Computed values

The band of the bend of OH bonded to three Mg (the higher in wavenumber of 2 such; 4 modes per cell) at the reacting site after the step O-H* + HfCl4 → O-HfCl3* + HCl on hydroxylated MgO(111), with 13.1 bridging OH per nm² (0.9 nm² cell) was studied in rev-vdW-DF2 (remark: not checked against measurements; the product may have lower forms), where its per-cell infrared absorption intensity for light polarized normal to the surface equals 50 km/mol.

Within PBEsol, the band of the O-H stretch of OH bonded to two Al (the lower in wavenumber of 2 such; 3 modes per cell) at the reacting site before the step O-H* + MoF6 → O-MoF5* + HF on hydroxyl-terminated α-Al2O3(0001) (15.3 μ-OH/nm²) (1.4 nm² cell) (remark: not checked against measurements; rough, from few k-points) is found to have an integrated IR absorption intensity per cell, summed over both in-plane polarisations of 80 km/mol.

The band of the bend of OH bonded to Si (mixed with the Si-O stretch of OH bonded to Si; motion of the slab's own bonds; the 3rd highest in wavenumber of 3 such; one mode per cell) at the reacting site before the step O-H* + Si(nPr)(OMe)3 → O-Si(nPr)(OMe)2* + MeOH on amorphous SiO2 surface model (OH coverage = 4.1 nm⁻²) (1.5 nm² cell) was studied in PBEsol (remark: not checked against measurements; one small patch, and a learned potential made the glass; less sure, as it couples to atoms that were held), where its per-cell infrared absorption intensity for light polarized normal to the surface equals 23 km/mol.

Within rev-vdW-DF2, the band of the antisymmetric deformation of CH3 bonded to N (the lower in wavenumber of 2 such; 2 modes per cell) at the reacting site after the step SiMe3(NMe2) → SiMe3* + NMe2* on bare monoclinic HfO2(-111) (1.3 nm² cell) (remark: not checked against measurements; the product may have lower forms) is found to have a per-cell infrared absorption intensity for light polarized normal to the surface of 5.6 km/mol.

The band of the rock of NH2 bonded to two Si (one mode per cell) at the reacting site before the step N-MoF5* + N2H4 → N-MoF4(NHNH2)* + HF (earlier: MoF6 binds at N-H and loses F as HF; one surface proton had also moved) on β-Si3N4(0001) covered with NH2 (6.0 nm⁻²) and NH (6.0 nm⁻²) (1.5 nm² cell) was studied in PBEsol (remark: not checked against measurements; less sure, as it couples to atoms that were held; rough, from few k-points), where its integrated IR absorption intensity per cell, summed over both in-plane polarisations equals 110 km/mol.

Within r2SCAN+rVV10, the band of the Si-H stretch of SiH bonded to two Cl and Si (one mode per cell) at the reacting site after the step SiHCl3(g) → SiHCl2* + Cl* (at two bonded surface atoms (bare Si and bare Si)) on otherwise H-passivated (110) surface of Si (1.3 nm² cell) (remark: not checked against measurements; this method's intensities are noisy on Si and Ge, and weak ones by twofold or more; the product may have lower forms) is found to have a per-cell infrared absorption intensity for light polarized normal to the surface of 0.1 km/mol.

The band of the C-Si stretch of SiH3 bonded to C (mixed with the motion of the slab's own bonds; one mode per cell) at the reacting site after the step SiH4(g) → SiH3* + H* (at two bonded surface atoms (bare Si and bare C)) on otherwise hydrogen-covered (11-20) face of 4H-SiC (1.1 nm² cell) was studied in PBEsol (remark: not checked against measurements; the product may have lower forms; rough, from few k-points), where its integrated IR absorption intensity per cell, summed over both in-plane polarisations equals 190 km/mol.

The band of the C-C stretch of CH3 bonded to C (mixed with the N-C stretch of CH3 bonded to N; rock of CH3 bonded to C; the lower in wavenumber of 2 such; one mode per cell) at the reacting site after the step O-H* + Hf(NEtMe)4 → O-Hf(NEtMe)3* + HNEtMe on 2×1-reconstructed (100) face of germanium with each row consisting of identically oriented OH–Ge–Ge–H dimers (1.3 nm² cell) was studied in rev-vdW-DF2 (remark: not checked against measurements; the product may have lower forms), where its per-cell infrared absorption intensity for light polarized normal to the surface equals 4.8 km/mol.

Within r2SCAN+rVV10, the band of the symmetric N-H stretch of weakly hydrogen-bonded NH2 bonded to Ga (6 modes per cell) on NH2/H-terminated GaN(10-10) (one NH2 on each surface Ga, one H on each surface N) (1.0 nm² cell) (remark: not checked against measurements) is found to have a per-cell infrared absorption intensity for light polarized normal to the surface of 0.1 km/mol.

Within rev-vdW-DF2, the band of the skeletal bend at C bonded to two C and N (mixed with the skeletal bend at CH bonded to two C and Ru; the 3rd highest in wavenumber of 3 such; one mode per cell) at the reacting site after the step aniline → NHPh* + H* (aniline dissociates at a bond to H) on pristine Ru(0001) (1.0 nm² cell) (remark: not checked against measurements; the product may have lower forms) is found to have a per-cell infrared absorption intensity for light polarized normal to the surface of 0.2 km/mol.

Within PBEsol, the band of the skeletal bend at Si bonded to three C and O (mixed with the skeletal bend at In bonded to six O; the lower in wavenumber of 2 such; one mode per cell) at the reacting site after the step O-H* + SiMe3(NMe2) → O-SiMe3* + HNMe2 on hydroxylated (111) surface of bixbyite In2O3 with a bridging OH density of 3.4 nm⁻² (1.8 nm² cell) (remark: not checked against measurements; the product may have lower forms; less sure, as it couples to atoms that were held; rough, from few k-points) is found to have an integrated IR absorption intensity per cell, summed over both in-plane polarisations of 63 km/mol.

Within r2SCAN+rVV10, the band of the S-H stretch of SH bonded to Zn (the lower in wavenumber of 2 such; one mode per cell) on zinc-blende ZnS(110), with one H2S for each top Zn, a third of them split into SH and H (1.2 nm² cell) (remark: not checked against measurements) is found to have a per-cell infrared absorption intensity for light polarized normal to the surface of 6.1 km/mol.

Within PBEsol, the band of the Ge-H stretch of GeH bonded to Ge and two Si (one mode per cell) at the reacting site after the step Si-H* + HfCl4 → Si-HfCl3* + HCl on H-saturated Si0.5Ge0.5(100)-(2×1) with one H per dimerized surface atom (1.2 nm² cell) (remark: not checked against measurements; one random arrangement of the alloy; the product may have lower forms; rough, from few k-points) is found to have an integrated IR absorption intensity per cell, summed over both in-plane polarisations of 52 km/mol.

Within PBEsol, the band of the N-H stretch of NH bonded to C and two Cu (one mode per cell) at the reacting site after the step aniline → NHPh* + H* (aniline dissociates at a bond to H) on pristine Cu(111) (0.9 nm² cell) (remark: not checked against measurements; the product may have lower forms) is found to have a per-cell infrared absorption intensity for light polarized normal to the surface of 0.3 km/mol.

Within rev-vdW-DF2, the band of the scissor of CH2 bonded to C and S (one mode per cell) at the reacting site after the step EtSH → SEt* + H* (EtSH dissociates at a bond to H) on bare Mo(110) (1.1 nm² cell) (remark: not checked against measurements; the product may have lower forms) is found to have a per-cell infrared absorption intensity for light polarized normal to the surface of 0.8 km/mol.

Within rev-vdW-DF2, the band of the bend of OH bonded to Al (mixed with the torsion of OH2 bonded to Al; the higher in wavenumber of 2 such; 5 modes per cell) on AlN(0001) slab with its topmost Al atoms present as 75% Al–OH and 25% Al–H2O (1.0 nm² cell) (remark: not checked against measurements; the slab has an unscreened polarization field) is found to have a per-cell infrared absorption intensity for light polarized normal to the surface of 84 km/mol.